Simulation summary

Formula; Space group; Functional; Mean distance from the Cs site to its 5 nearest neighbours [Å]
Cs₂HfBr₂I₄; No. 12; HSE06 hybrid DFT; 4.048
Cs₂TeBr₄I₂; No. 12; r2SCAN meta-GGA; 4.012
CsH₂PO₃S; No. 8; HSE06 hybrid DFT; 3.314